Simulation summary

At the r²SCAN level, the Ti-Co compound Ti3Co5 (Im-3m, cubic) shows a bulk modulus B of 164 GPa.

At the r²SCAN level, Ca2Ru3B5 (C2) shows a net magnetization of 0.00 μB/atom.

According to r²SCAN, CsNaB10O14(OH)4 (Pc) has a V/N of 10.9 Å3/atom.

At the r²SCAN level, sodium copper sulfide (Na3Cu4S4) (Pbam, orthorhombic) shows a net magnetization of 0.00 μB/atom.

At the r²SCAN level, the Ni4GeB(110) surface (C2/c, monoclinic) (non-spin-polarized) shows a work function Φ of 4.79 eV.

At the r2SCAN+rVV10 level, magnesium mercury zinc telluride (MgHgZn2Te4) (I-42m, tetragonal) shows a net magnetization of 0.00 μB/atom.

At the r²SCAN level, α-NaVO2 shows a V/N of 10.3 Å3/atom.

According to r²SCAN, strontium silver antimonide (SrAg4Sb2) (R-3m, rhombohedral) has a ρ of 7.66 g/cm³, a decomposition energy ΔE_d (compound minus competing phases) of 15 meV/atom, an atomisation energy per atom of 2.98 eV atom⁻¹ and a density of states at the Fermi energy of 0.12 per eV per atom.

According to r²SCAN, zirconium gallium carbide (Zr5Ga2C3) (R-3m, rhombohedral) has a shear strain at peak stress of 10 % and an ideal strength τ_max for (001)[100] shear of 6.85 GPa.

At the r²SCAN level, NaBaBO3 (C2/m) shows a ρ of 4.50 g/cm³, a decomposition energy ΔE_d (compound minus competing phases) of -36 meV/atom and an atomisation energy per atom of 5.71 eV atom⁻¹.

According to r2SCAN+U, potassium iron oxide (K3FeO3) (C2/m, monoclinic) has a ΔE_f of -1.64 eV atom⁻¹.

At the r2SCAN+rVV10 level, silver palladium oxide (AgPdO2) (P2/m, monoclinic) shows a ρ of 7.85 g/cm³, a decomposition energy ΔE_d (compound minus competing phases) of -17 meV/atom and an atomisation energy per atom of 3.78 eV atom⁻¹.

At the r²SCAN level, the (01-1) surface of zirconium molybdenum oxide (Zr2MoO6) (C2/m, monoclinic) shows a surface formation energy of 0.84 J m⁻².

At the PBEsol+DMFT at 600 K with a fixed double counting, paramagnetic level, C40 CrSi2 (P6222) shows a DMFT gap in the paramagnetic phase of 0.3 eV, an instantaneous local moment (DFT+DMFT) of 1.82 Bohr magnetons and a long-time local moment from DMFT of 0.07 Bohr magnetons. Experimentally, CrSi2 (P6222) has a band gap of 0.35 eV (C40 hexagonal, indirect).

At the GGA-PBEsol level, wurtzite mercury selenide shows a ΔE_f of -0.20 eV atom⁻¹. In experiments on HgSe (α, F-43m), the formation enthalpy is -57.011 kJ/mol (298 K).

At the r²SCAN level, the (10-10) surface of lanthanum manganese copper arsenide (La2Mn3Cu9As7) (P-6, hexagonal) shows a surface formation energy of 0.93 J m⁻².

At the r²SCAN level, the (100) surface of Mn3Ga2Al (Cmmm) shows a work function Φ of 4.47 eV.

At the r2SCAN+rVV10 level, the α-LiMgP(111) surface (remark: may be polar) shows a surface formation energy of 0.91 J m⁻².

According to GGA-PBEsol, the Co-Ga-Al compound CoGa4Al (I4/mcm, tetragonal) has a V/N of 15.2 Å3/atom.

At the r2SCAN+U level, CuVF6 (P-1) shows a net magnetization of 0.00 μB/atom.

According to HSE, monoclinic aluminum niobate has a computed bandgap of 4.67 eV.

According to r2SCAN+rVV10, PtSiSb (Pbca, orthorhombic) has a ΔE_f of -0.52 eV atom⁻¹.

At the r²SCAN level, the (221) surface of Hf-Nb-Al compound Hf2NbAl (Cmcm, orthorhombic) shows a surface formation energy of 2.00 J m⁻².

At the derived from the RPA on the volume (on r2SCAN's orbitals) level, BeAl2SiN4 (Pc, monoclinic) shows a RPA mass density of 3.237 g/cm³.